Compound	Symmetry	Case	Functional	Remark	Result
ordered AlP0.25As0.75	Pmm2	ε_biax = -2.4% in the (001) plane, all other strains zero	GFN1-xTB (tight binding)	-	E(ε) − E(0) 12.36 meV atom⁻¹; mean in-plane stress σ_∥ (positive = tensile) -4.081 GPa
CoAsP	P21	biaxial ε_∥ = -2.4%, (001) plane	PBE	-	E(ε) − E(0) 18.88 meV atom⁻¹
boron arsenide (BAs)	P63/mmc	biaxial ε_∥ = +1%, (0001) plane	GFN1-xTB (tight binding)	-	E(ε) − E(0) 5.734 meV atom⁻¹; mean in-plane stress σ_∥ (positive = tensile) 5.225 GPa
MnFeCo2Ni4	Pmm2	biaxial ε_∥ = +1.5%, (001) plane	MACE-MPA-0 (machine-learned potential)	-	E(ε) − E(0) 3.169 meV atom⁻¹; mean in-plane stress σ_∥ (positive = tensile) 2.893 GPa
ordered Al0.75Ga0.25As	P-43m	ε_biax = +4.5% in the (111) plane, all other strains zero	r2SCAN	doubtful: it includes the strain energy of another functional's geometry	E(ε) − E(0) 78.07 meV atom⁻¹
LaYAl2O6	R32	biaxial ε_∥ = +1.2%, (0001) plane	PET-OMat-S (machine-learned potential)	-	E(ε) − E(0) 4.162 meV atom⁻¹; mean in-plane stress σ_∥ (positive = tensile) 5.046 GPa
double perovskite strontium gallium tantalate	Fm-3m	biaxial ε_∥ = +1%, (110) plane	PBEsol	-	E(ε) − E(0) 2.354 meV atom⁻¹; mean in-plane stress σ_∥ (positive = tensile) 3.273 GPa
NbRuB	P-62m	+1.5% [11-20] uniaxial strain	PBE	doubtful	E(ε) − E(0) 2.617 meV atom⁻¹
Na2CO3	C2/m	+1.5% biaxial strain in the (001) plane	r2SCAN	-	E(ε) − E(0) 1.954 meV atom⁻¹; mean in-plane stress σ_∥ (positive = tensile) 1.812 GPa
h-BN	P63/mmc	+1.2% uniaxial strain along [1-100]	r²SCAN+rVV10	-	E(ε) − E(0) 3.329 meV atom⁻¹; uniaxial stress (+ tensile, − compressive) 10.34 GPa
zinc phosphide (Zn3P2)	Ia-3	biaxial ε_∥ = +2%, (001) plane	PBE	-	E(ε) − E(0) 4.389 meV atom⁻¹; mean in-plane stress σ_∥ (positive = tensile) 1.934 GPa
Cd2ZnSSe2	Cm	+2% biaxial strain in the (100) plane	r2SCAN	-	E(ε) − E(0) 4.506 meV atom⁻¹; mean in-plane stress σ_∥ (positive = tensile) 1.486 GPa